Computed values

crystal, system, theory, remark, avg. bond length (stretching bonds) [angstrom]
OH-terminated α-cristobalite SiO2(101) with 4.9 single Si-OH groups per nm², "band of the O-H stretch of weakly hydrogen-bonded OH bonded to Si (one mode per cell) at the reacting site after the step O-H* + SiMe3(NC4H8) → O-SiMe2(NC4H8)* + CH4, 1.6 nm² cell", DFT (PBEsol), the product may have lower forms, 0.981